compound	space group	case	method	remark	result
TiReSi	P-62m	structure optimized with r2SCAN	PBEsol + Boltzmann transport with a constant relaxation time	the same calculation in r2SCAN missed its lab check on Hall coefficients for a constant mean free path; so anisotropic that a polycrystal's value can lie far from the mean	ordinary Hall coefficient for B ∥ a and ω_cτ ≪ 1 at 295 K (R_H < 0 for electrons) 8.75 ×10⁻¹⁰ m³/C; low-field ordinary R_H (295 K, H ∥ c) 21.9 ×10⁻¹⁰ m³/C; ordinary Hall effect (OHE) coefficient averaged over orientations at 295 K (weak field, negative for electrons) 13.1 ×10⁻¹⁰ m³/C
O vacancy at the 180° domain boundary on the (010) plane in polar Pca2₁ HfO2	-	with the tetragonal pattern reversed and the polar layers in register, which is locally Pbca, at +1% biaxial strain across the polar axis, charge 0, defect at (0.25, 0.75, 0.25) of the non-polar parent's cell, 3-fold O site, one defect per 53 Å² of wall	HSE06 on r2SCAN+rVV10 geometries	not checked against measurements	E_b to the domain wall (positive if attractive) 0.008 eV; magnitude of the energy change of the defect from one domain to the other 0.000 eV
Ru(CH3CH(CH2)CH3)Cl3* → RuCl3* + CH3CH(CH2)CH3* on the Al-terminated RuAl(100) surface	-	-	harmonic transition-state theory on r2SCAN+rVV10//rev-vdW-DF2	the same calculation in rev-vdW-DF2 missed its lab check on barriers	log10 k_fwd (s⁻¹) at 200 °C -2.4; log10 k_fwd (s⁻¹) at 300 °C 0.2; log10 k_fwd (s⁻¹) at 400 °C 2.1
clean (0001) surface of ruthenium	-	reaction [I]* + Hf(NMe2)4 → NMe2* + [I]Hf(NMe2)3 (Hf(NMe2)4 = tetrakis(dimethylamido)hafnium) at a full inhibitor layer of iodoethane (bound by EtI → C2H4* + I* + ½ H2; 2.5 per nm²), 1.57 nm² slab cell, gas phase at 10 Pa	transition-state theory on rev-vdW-DF2//r2SCAN+rVV10	not checked against measurements; from a constrained structure, not a true saddle; the products lie above the transition state; with estimated vibrations	log10 of the surface reaction rate constant relative to the adsorbed state, k in s⁻¹, T = 250 °C -8.2
SiClF adsorbed on Si-terminated IrSi(011) (axes b < a < c)	-	-	rev-vdW-DF2	this method missed its lab check	energy of formation from HF(g), SiH4(g), HCl(g) and H2(g) -3.57 eV
single Cu adatom on Cu(111) with 25% of the surface-layer atoms replaced by Ru	-	-	transition-state theory on RPBE with PBEsol's prefactor	not checked against measurements; the slab's magnetism may be an artefact; the added element's arrangement is assumed	hopping rate per path in the easiest direction at 25 °C 4e+09 s⁻¹; hopping rate per path in the easiest direction at 100 °C 1.4e+10 s⁻¹; hopping rate per path in the easiest direction at 250 °C 6.3e+10 s⁻¹
Ga2O3 in the amorphous phase	-	O atom (bonded to 3 Ga; 2.92 Å from the defect) at interstitial H (charge +1; as a hydroxyl; nearest metals Ga at 2.3 Å, Ga at 2.3 Å, Ga at 2.8 Å, Ga at 2.8 Å and Ga at 3.2 Å)	DFT-r2SCAN	not checked against measurements; a learned potential made the glass; without the cell's charged background, about 0.2 eV higher per unit of positive charge; with the core hole its sign may differ	initial-state oxygen 1s core-electron binding energy minus its mean value in the film without defects 0.46 eV; initial-state chemical shift of the O 1s XPS binding energy from the same atom's defect-free value 0.20 eV
CH3CNCH2 on the mixed cobalt/silicon-terminated CoSi2 (110) surface	-	-	rev-vdW-DF2	this method missed its lab check	E_form (ref. CH4(g), NH3(g), H2(g)) 2.60 eV
geminal-silanol-terminated α-quartz SiO2(0001) (9.7 OH nm⁻²)	-	etch step (*O)2SiF2 + HCl(g) + NH3(g) → (*O)SiClF2 + *OH + NH3(g) (HCl breaking the Si-O back bond, with NH3 as the proton's relay), simulation cell of 1.44 nm²	r2SCAN+rVV10	-	shift in the out-of-plane dipole per cell relative to the pre-step surface (positive toward vacuum, after reaction and loss of any volatile product) 0.04 e Å
amorphous mixed oxide of indium, gallium and zinc in the atomic proportions 3:1:1	-	O atom (bonded to 3 In and 1 Zn; 3.12 Å from the defect) at an O vacancy holding one H (charge -1; as H on metal; the missing O was bonded to 3 In; nearest metals In at 1.8 Å, In at 1.9 Å, In at 2.1 Å, Ga at 3.5 Å and In at 3.7 Å)	DFT-r2SCAN	such values missed their lab check; a learned potential made the glass; it may ionize in a larger cell; metals trap two of the electrons, and in HSE06 such forms are almost never as stable as charge +1	C_Q(¹⁷O) -1.11 MHz; η (EFG) 0.61
the transition state of the gas-phase ligand exchange SiBr4 + Al(CH3)3 → SiBr3CH3 + Al(CH3)2Br	-	singlet path	ωB97X-D3(BJ)	-	Al-Br distance (forming bond) 2.50 Å; forming-bond Al-Br Mayer BO 0.46
amorphous mixed oxide of indium, gallium and zinc in the atomic proportions 10:1:1	-	O atom (bonded to 4 In; 2.77 Å from the defect) at interstitial H (charge -1; as H on metal; nearest metals In at 1.8 Å, In at 2.1 Å, In at 2.8 Å, In at 2.8 Å and In at 2.8 Å)	HSE06 on r2SCAN geometries	such values missed their lab check; a learned potential made the glass; usually not the lowest form at this charge	C_Q(¹⁷O) -1.65 MHz
methyl-terminated OSG (SiCOH) with Me/Si ≈ 0.33 (Si30C10O55H30 cell)	-	one H2 molecule, diffusion bottleneck in a single cell, its center 2.27 Å from the closest atom of the guest-free glass, closest contact d(H···H) = 2.19 Å	transition-state theory on r2SCAN+rVV10	not checked against measurements; the glass is a bond-switching model; the gas only turns or shifts at the saddle; the top is approximate, as no saddle converged; uncertain by an order of magnitude or more; a real film may be far more permeable	log10 P at 25 °C for that cell (dilute-gas permeability P in mol/(m·s·Pa)) -15.5; log10 P at 200 °C for that cell (dilute-gas permeability P in mol/(m·s·Pa)) -14.5; log10 P at 400 °C for that cell (dilute-gas permeability P in mol/(m·s·Pa)) -13.9
TiN(111) with a mixed O/OH termination (O:OH = 2:1) filling all sites of the next N layer	-	Ru atom (bonded to 4 O) of intact adsorbed RuO4, surface coverage 1.08 nm⁻²	r2SCAN+rVV10	an idealized termination; partly dissociated, with a bond stretched by over 18%; a bond of the surface opens	shortest Ru–O bond 1.64 Å; largest bond length d(Ru–O) 2.01 Å; z coordinate relative to the highest non-hydrogen atom of the slab without adsorbate 3.4 Å
Al_In-H complex near the a-Al2O3/a-In3GaZn2O8 interface	-	0.1 angstroms inside the Al2O3 (amorphous) from interface 1	TASK	one site in one model; one charge is only metastable; the glass itself may hold the carrier; includes a wider rearrangement of the stack; its depth differs with its charge; the same calculation in HSE06 missed its lab check	+3/+1 CTL referenced to the VBM of amorphous In3GaZn2O8 -0.58 eV; +2/+1 CTL referenced to the VBM of amorphous In3GaZn2O8 -0.93 eV
wurtzite AlN with Mg on 16.7% of the cation sites and Si on 16.7% of the cation sites	-	(0001) film at -1% biaxial strain, one quasi-random Al32Mg8Si8N48 cell, single domain	DFT-PBEsol	not checked against measurements	C11 364 GPa; C12 142 GPa; C13 105 GPa; C33 347 GPa; C44 99 GPa
one adsorbed Ti atom on the bare (100) surface of ZrN	-	not reacted with the substrate	RPBE	the same calculation in r2SCAN+rVV10 missed its lab check	binding energy relative to the free atom (positive = bound) 2.87 eV
wurtzite BeO	P63mc	Ti incorporated on the Be sublattice	DD-RSH-CAM	this method missed its lab check on levels	E_ZPL (hole capture, initial charge 0) 6.69 eV; relaxation energy for hole capture in charge state 0 1.27 eV; mean phonon energy of the q → q + 1 hole-capture transition with q = 0 105 meV; lower bound on the HR factor for hole capture at charge 0 12.2; classical barrier for nonradiative hole capture in charge state 0 5.75 eV; emission maximum assuming radiative hole capture by a center of charge 0 5.41 eV
a-In-Ga-O (cation ratio In:Ga = 1:1)	-	O atom (neighbours Ga at 1.83 Å (which has 5 O), In at 2.05 Å (5 O), In at 2.12 Å (5 O)), pristine structure from quench run 4, 1 eV line broadening, absolute energy scale set by the measured peak of ZnO	LAK with a full core hole on r2SCAN geometries	such values missed their lab check; a learned potential made the glass	leading-edge position of the O K-edge XAS at σ_abs = 0.25 Mb 532.06 eV; intensity-weighted mean energy of the O K-edge absorption (528–548 eV) 538.51 eV; photon energy of the 1st of 2 absorption maxima at the oxygen K edge 534.3 eV; hν at the 2nd of 2 O K-edge absorption maxima 537.7 eV
aqueous cleavage of the Si-Si bond of SiH3-SiH3 (a cluster model of silicon) by F⁻	-	3 additional explicit water molecules, 1 M etchant, associative mechanism	ωB97M-V/C-PCM//B3LYP-D4	this method missed its lab check; no saddle was found, so a constrained structure stands in for it; in ωB97M-V/SMD it lies below a neighboring minimum, so is no barrier from that side	ΔG(TS2, Si–Si cleavage) vs. separated reactants at 25 °C 76.3 kJ mol⁻¹
initially clean Rh(111) after adsorption of 5.4 H atoms per nm²	-	surface area of 0.75 nm² per cell	r2SCAN+rVV10	from a provisional projection; its electronic state is in doubt; r2SCAN+rVV10's magnetism here may be an artefact	average ICOHP between an added H atom in an fcc hollow and its 3 bonded Rh neighbors -1.64 eV; mean hydrogen–rhodium bond order from ICOBI for added hydrogen bound to 3 rhodium atoms in a face-centered cubic hollow site 0.24
dissociation of Al(N(CH3)2)2Cl* into Al(N(CH3)2)2* and Cl* on Al-terminated θ-CuAl2(001)	-	-	harmonic transition-state theory on RPBE//rev-vdW-DF2	-	log10 k_fwd (s⁻¹) at 200 °C 8.9; log10 k_fwd (s⁻¹) at 300 °C 9.8; log10 k_fwd (s⁻¹) at 400 °C 10.5; log10 of the reverse rate constant in s⁻¹ at 300 °C, per site at unit coverages 11.3; reactive sticking coefficient at 300 °C (log10) -0.1
pristine tungsten (110) substrate	-	surface W atom (bonded to 10 W, and to O of the adsorbate; 0.1 Å above the adsorbate-free surface's top heavy atom) beside intact adsorbed iPrOH, surface coverage 0.88 nm⁻²	r2SCAN+rVV10	-	W-W bond length (min) 2.75 Å; maximum W–W bond length 3.19 Å; W(surface)-O(adsorbate) bond distance 2.17 Å
clean (110) surface of molybdenum	-	bis(tert-butylimido)bis(dimethylamido)molybdenum adsorbed, 1.54 nm² slab cell, gas phase at 10 Pa	transition-state theory on rev-vdW-DF2//r2SCAN+rVV10	this method missed its lab check on desorption	log10 of the equilibrium fractional coverage by the intact molecule at 250 °C, ignoring reactions 0.0